{"compound": "gas-phase dissociative ionization e⁻ + Ti(NHMe)4 → Ti(NHMe)3⁺ + NHMe + 2 e⁻", "method": "r2SCAN-D4//ωB97X-D3(BJ)", "remark": "not checked against measurements", "thermochemical reaction threshold ΔE(0 K) [eV]": 9.08}
{"compound": "the reaction Ti(CH3CH(CH2)CH3)F3* → TiF3* + CH3CH(CH2)CH3* on Al-terminated Al3Ti(110)", "method": "rev-vdW-DF2", "remark": "this method missed its lab check; the saddle has no imaginary mode on a rigid slab; the program warned about an electronic state", "E_TS − E_IS, with the adsorbed reactant as initial state [eV]": 0.89}